First-principles data

Q: What does DFT (r2SCAN) give for interstitial O next to interstitial O in cubic Y2O3 (Ia-3) (charge -2, C1 symmetry, atom: the defect's O nearest to O, with 1 O and 3 Y as neighbours)?
A: The on-site force constant (stiffest axis, with all other atoms held) is 26.4 eV/Å², the on-site force constant (middle axis, with all other atoms held) is 15.2 eV/Å² and the on-site force constant (softest axis, with all other atoms held) is 4.60 eV/Å².

Q: What does DFT (r2SCAN) give for a substitutional N impurity paired with a substitutional N impurity in diamond (C) (charge +1, D3d symmetry, atom: one of the defect's two N, with 3 C as neighbours)?
A: The on-site force constant (stiffest axis, with all other atoms held) is 44.5 eV/Å², the on-site force constant (middle axis, with all other atoms held) is 44.1 eV/Å² and the on-site force constant (softest axis, with all other atoms held) is 30.5 eV/Å².

Q: What does DFT (r2SCAN) give for the O self-interstitial paired with the O self-interstitial in orthorhombic HfO2 (Pca2_1, orthorhombic) (charge +2, at a 3-fold site of O, C1 symmetry, atom: the O with the 3rd shortest nearest-neighbour distance of the defect's 3, with 1 O and 3 Hf as neighbours)?
A: The on-site force constant (stiffest axis, with all other atoms held) is 28.9 eV/Å², the on-site force constant (middle axis, with all other atoms held) is 19.9 eV/Å² and the on-site force constant (softest axis, with all other atoms held) is 7.30 eV/Å².

Task: estimate the DFT (r2SCAN) result for Si substituting for As paired with a vacant As site in cubic AsGa (charge 0, C1 symmetry, atom: the defect's Si, with 4 Ga as neighbours).
Answer: on-site force constant (stiffest axis, with all other atoms held) 14.2 eV/Å², on-site force constant (middle axis, with all other atoms held) 13.6 eV/Å² and on-site force constant (softest axis, with all other atoms held) 9.81 eV/Å²

Task: estimate the DFT (r2SCAN) result for N on O's site next to a vacancy of Zn in wurtzite ZnO (P63mc) (charge +1, C1 symmetry, atom: the defect's N, with 1 O and 3 Zn as neighbours) (remark: the defect's name may not fit its relaxed structure).
Answer: on-site force constant (stiffest axis, with all other atoms held) 59.5 eV/Å², on-site force constant (middle axis, with all other atoms held) 6.01 eV/Å² and on-site force constant (softest axis, with all other atoms held) 5.30 eV/Å²

Task: estimate the DFT (r2SCAN) result for the N self-interstitial paired with the N self-interstitial in wurtzite GaN (charge +1, C1 symmetry, atom: the other of the defect's two N, with 2 N and 1 Ga as neighbours).
Answer: on-site force constant (stiffest axis, with all other atoms held) 55.8 eV/Å², on-site force constant (middle axis, with all other atoms held) 42.5 eV/Å² and on-site force constant (softest axis, with all other atoms held) 6.06 eV/Å²

Q: What does DFT (r2SCAN) give for B on Mg's site next to Na on Mg's site in MgO (Fm-3m) (charge -1, Cs symmetry, atom: the defect's B, with 3 O, 2 Mg and 1 Na as neighbours)?
A: The on-site force constant (stiffest axis, with all other atoms held) is 19.0 eV/Å², the on-site force constant (middle axis, with all other atoms held) is 18.6 eV/Å² and the on-site force constant (softest axis, with all other atoms held) is 13.9 eV/Å².

Q: What does DFT (r2SCAN) give for Mg substituting for Si paired with the C self-interstitial in 4H-CSi (4H polytype, charge +1, Cs symmetry, atom: the defect's Mg, with 5 C and 3 Si as neighbours)?
A: The on-site force constant (stiffest axis, with all other atoms held) is 43.9 eV/Å², the on-site force constant (middle axis, with all other atoms held) is 16.0 eV/Å² and the on-site force constant (softest axis, with all other atoms held) is 7.31 eV/Å².